First-principles data

Compound  Space group  Functional  Result
TiW2CN2  Cm, monoclinic  DFT-PBEsol  volume per atom 9.9 Å³ per atom
SrPb3S4  Pm-3m, cubic  DFT (LDA)  isotropic shear modulus μ (Hill approximation) 33.45 GPa; VRH Young's modulus 85.48 GPa; Γ-point frequency of the computational cell's topmost phonon branch 225.0 1/cm; mixing enthalpy with respect to Fm-3m PbS and Fm-3m SrS -11.75 meV/atom; Hill-averaged Poisson ratio 0.278; longitudinal sound velocity vl (polycrystalline) 3.960 km s⁻¹